DFT results

Calculations on TaVP2O10 (P4mm) with PBEsol+U yield a reciprocal of the direction-averaged inverse hole effective mass of 1.787 mₑ.
With N12-SX, we obtain for Al2Si2O7 (P21/c) (remark: doubtful) a reciprocal of the direction-averaged inverse hole effective mass of 3.278 mₑ.
Calculations on monoclinic CdGeBr4 (C2/m) with HSE12s (remark: doubtful) yield a reciprocal of the direction-averaged inverse hole effective mass of 1.201 mₑ.
With DFT-LDA, we obtain for trigonal Ca2MgO3 (P-3m1) a reciprocal of the direction-averaged inverse hole effective mass of 0.878 mₑ.
Calculations on monoclinic ordered Cd0.6Zn0.4S (Cm) with DFT (PBEsol) yield a reciprocal of the direction-averaged inverse hole effective mass of 0.330 mₑ.
With DFT (PBEsol), we obtain for monoclinic Tl2ZrBr6 (C2/m) a reciprocal of the direction-averaged inverse hole effective mass of 1.258 mₑ.
With DFT-LDA, we obtain for orthorhombic HgP2 (Pna2_1) a reciprocal of the direction-averaged inverse hole effective mass of 0.415 mₑ.
With HSE12, we obtain for orthorhombic ordered Si0.5Ge0.5C (Pmn2_1) a reciprocal of the direction-averaged inverse hole effective mass of 0.575 mₑ.
Calculations on orthorhombic Rb3TaSe3Te (Cmc2_1) with DFT (PBEsol) yield a reciprocal of the direction-averaged inverse hole effective mass of 1.124 mₑ.
With TASK, we obtain for monoclinic ordered W0.4Mo0.6S1.8Se0.2 (Cm) a reciprocal of the direction-averaged inverse hole effective mass of 0.682 mₑ.
Calculations on rhombohedral Na5HCl4 (R-3m) with r2SCAN-L yield a reciprocal of the direction-averaged inverse hole effective mass of 2.995 mₑ.
With DFT (r2SCAN), we obtain for monoclinic Ba2GeO4 (P2_1/m) (remark: doubtful) a reciprocal of the direction-averaged inverse hole effective mass of 2.801 mₑ.
With rev-vdW-DF2, we obtain for monoclinic ordered MoS1.4Se0.2Te0.4 (Cm) a reciprocal of the direction-averaged inverse hole effective mass of 0.956 mₑ.
Calculations on tetragonal CsI2F (P4/mmm) with mTASK yield a reciprocal of the direction-averaged inverse hole effective mass of 1.557 mₑ.
With DFT (r2SCAN), we obtain for Cs3RbCd4O2Se4 (P1) a reciprocal of the direction-averaged inverse hole effective mass of 0.738 mₑ and an energy of mixing ΔE_mix (reference states: Cs2Cd2OSe2 and Rb2Cd2OSe2, both in space group C2/m) of 2.307 meV per atom.
Calculations on monoclinic ordered AgIn0.5Ga0.5S2 (C2/m) with DFT (PBEsol) (remark: doubtful) yield a reciprocal of the direction-averaged inverse hole effective mass of 0.629 mₑ.
Calculations on GdCuO3 (Pnma) with DFT (r2SCAN) yield a reciprocal of the direction-averaged inverse hole effective mass of 2.552 mₑ, a Voigt–Reuss–Hill shear modulus of 61.17 GPa, a Young's modulus (Voigt–Reuss–Hill average) of 158.9 GPa, a highest spin magnetic moment among all atomic sites of 6.931 Bohr magnetons, an isotropic Poisson ratio (VRH) of 0.299 and a longitudinal wave speed cL in a polycrystal of 5.266 km/s.
Calculations on a sheet of ZnTe (R-3m) (3 layers) with rVV10 yield a reciprocal of the direction-averaged inverse hole effective mass of 0.200 mₑ.
With DFT (r2SCAN), we obtain for YHOSe (P21/m) (remark: doubtful) a reciprocal of the direction-averaged inverse hole effective mass of 0.853 mₑ.
With DFT (r2SCAN), we obtain for orthorhombic ordered Cd0.8Zn0.2S (Imm2) a reciprocal of the direction-averaged inverse hole effective mass of 0.403 mₑ.
With DFT (PBEsol), we obtain for monoclinic ordered Mg0.875Hg0.125S0.25Te0.75 (Pm) a reciprocal of the direction-averaged inverse hole effective mass of 0.358 mₑ and an energy of mixing ΔE_mix (reference states: Mg4STe3 and Hg4STe3, both in space group R3m) of -9.334 meV per atom.
Calculations on triclinic CsRbLi2SiO4 (P-1) with DFT (PBEsol) (remark: doubtful: two programs disagree under PBEsol) yield a reciprocal of the direction-averaged inverse hole effective mass of 3.596 mₑ.
With SCAN+rVV10, we obtain for monoclinic HgPtCl6 (C2/m) a reciprocal of the direction-averaged inverse hole effective mass of 1.761 mₑ.
Calculations on trigonal Ni3PtO8 (P-3m1) with BEEF-vdW yield a reciprocal of the direction-averaged inverse hole effective mass of 3.370 mₑ, a maximum zone-centre phonon frequency ω_max of the modelled cell of 595.4 cm^-1 and an energy of mixing ΔE_mix (reference states: NiO2 and PtO2, both in space group P-3m1) of 13.96 meV per atom.